DFT results

r²SCAN predicts that BaSeO$_{3}$ (barium selenite) in P2$_{1}$/m, No. 11 has a magnetic moment of 0.0 μB/atom.
DFT-LDA gives InAlTeO$_{6}$ in P312, No. 149 a magnetic moment of 0.0 μB/atom.
r²SCAN predicts that HfPt$_{2}$ in Pnma, No. 62 has a magnetic moment of 0.0 μB/atom.
r²SCAN gives Re$_{3}$P$_{7}$ in Im-3m, No. 229 a magnetic moment of 0.0 μB/atom.
r²SCAN gives RbInW2O8 in P-3m1 a magnetic moment of 0.0 μB/atom.
r²SCAN predicts that SmPdIn in P-62m (remark: 4f moments left out) has a magnetic moment of 0.0 μB/atom.
r²SCAN gives BaPt$_{3}$Al$_{4}$ in P4/mmm, No. 123 a magnetic moment of 0.0 μB/atom.
r²SCAN gives ZrRuSb in F-43m, No. 216 a magnetic moment of 0.0 μB/atom.
r²SCAN gives SrAl$_{2}$O(BO$_{3}$)$_{2}$ in R-3c, No. 167 a magnetic moment of 0.0 μB/atom.
r²SCAN gives Tb2AlC2H in R-3m (remark: 4f moments left out) a magnetic moment of 0.0 μB/atom.
r²SCAN predicts that Rb$_{3}$MgH$_{5}$ in Immm, No. 71 has a magnetic moment of 0.0 μB/atom.
r²SCAN predicts that KLu$_{2}$AgS$_{4}$ in R3m, No. 160 has a magnetic moment of 0.0 μB/atom.
r²SCAN+rVV10 gives Hg2PtCl7 in P-1, #2 a magnetic moment of 0.0 μB/atom.
r²SCAN+rVV10 gives Cs$_{2}$TeF$_{6}$ in P31c, No. 159 a magnetic moment of 0.0 μB/atom.
r²SCAN predicts that YAgS$_{2}$ in Pm, No. 6 has a magnetic moment of 0.0 μB/atom.
r²SCAN+rVV10 predicts that CoIrCl$_{6}$ in C2/c, No. 15 has a magnetic moment of 0.0 μB/atom.
r²SCAN+rVV10 predicts that Li$_{2}$PbZnO$_{4}$ in P2/m, No. 10 has a magnetic moment of 0.0 μB/atom.
r²SCAN predicts that Ti$_{4}$Ta$_{2}$Ga$_{2}$C$_{5}$ in P-3m1, No. 164 has a magnetic moment of 0.0 μB/atom.
r²SCAN gives InSnO$_{2}$(BO$_{3}$) in Cmc2$_{1}$, No. 36 a magnetic moment of 0.0 μB/atom.
r²SCAN predicts that Ba2Pd2In in C2/c has a magnetic moment of 0.0 μB/atom.
r²SCAN gives Bi$_{2}$SiO$_{5}$ (bismuth metasilicate) in Cmc2$_{1}$, No. 36 a magnetic moment of 0.0 μB/atom.
r²SCAN gives TbNbC2 in R-3m (remark: 4f moments left out) a magnetic moment of 0.0 μB/atom.
GGA-PBE predicts that Hf$_{2}$Re in I4/mmm, No. 139 has a magnetic moment of 0.0 μB/atom.
GGA-PBEsol predicts that LaNi$_{3}$Zn$_{2}$ in P6/mmm, No. 191 has a magnetic moment of 0.0 μB/atom.
r²SCAN predicts that K$_{2}$Hg(SeO$_{3}$)$_{2}$ in R-3m, No. 166 has a magnetic moment of 0.0 μB/atom.
r²SCAN gives AcAgSi in I4$_{1}$md, No. 109 a magnetic moment of 0.0 μB/atom.
r²SCAN+rVV10 gives AuPbSn in P6$_{3}$mc, No. 186 a magnetic moment of 0.0 μB/atom.
r²SCAN+rVV10 predicts that AcIrGe in P4/nmm, No. 129 has a magnetic moment of 0.0 μB/atom.
r²SCAN+rVV10 predicts that Hf2AsTe2 in R3m has a magnetic moment of 0.0 μB/atom.
r²SCAN+rVV10 predicts that half-Heusler ZrIrSb has a magnetic moment of 0.0 μB/atom.
r²SCAN+rVV10 predicts that NaGaIBr in Cmcm has a magnetic moment of 0.0 μB/atom.
r²SCAN gives AlSi$_{5}$As$_{8}$ in P-42m, No. 111 a magnetic moment of 0.0 μB/atom.